Compound	Symmetry	Case	Functional	Remark	Result	experiment
IrPd2NiGe2(001)	P-4m2	thickness t = 6.4 Å	DFT (PBE)	-	DOS within ~0.2 eV of EF 0.707 states/eV per atom	-
Ga3As2Sb	P3m1	(11-20) surface, 8.3 Å film	RPBE	-	surface energy per unit area 0.4 J/m^2	-
marcasite-type ruthenium diarsenide	-	-	PBEsol0	doubtful	theoretical widest band gap in the vicinity of the Fermi level 1.722 eV; theoretical HOMO-LUMO energy gap ΔEHL 1.722 eV	optical gap 0.8 eV (300 K, direct, approximate)
Sr2HfZrO6	I4/m	-	optB88-vdW	-	direction-averaged hole mass mh (harmonic mean) 2.352 m_0	-